First-principles data

Formula  System  Functional  Remark  O 1s XPS binding energy shift vs. the mean over O atoms in the defect-free film [eV]
non-crystalline In–Ga–Zn oxide with [In]:[Ga]:[Zn] = 5:1:3  O atom (of a hydroxyl; neighbours In at 2.18 Å (which has 6 O), In at 2.20 Å (5 O), Zn at 2.33 Å (5 O); H at 0.983 Å; 0.98 Å from the defect) at interstitial H (charge +1; as a hydroxyl; nearest metals In at 2.5 Å, In at 2.7 Å, Zn at 2.8 Å, In at 2.9 Å and In at 3.0 Å)  LAK ΔSCF on r2SCAN geometries  a learned potential made the glass; without the cell's charged background, about 0.2 eV higher per unit of positive charge  1.85